Simulation summary

Mo4Tc4Ge8Si8H in P1, NM calculation
functional: DFT (r2SCAN)
computed bandgap: 0.00 eV

ErMgAg in P-62m
functional: DFT (r2SCAN)
shear modulus μ: 19 GPa
elastic modulus (E): 52 GPa

In31CmO48 in R-3
functional: DFT (r2SCAN)
formation energy per atom: -1.89 eV per atom

TiSnWO7 in P21/c
functional: r2SCAN+rVV10
computed minimum direct band gap: 2.21 eV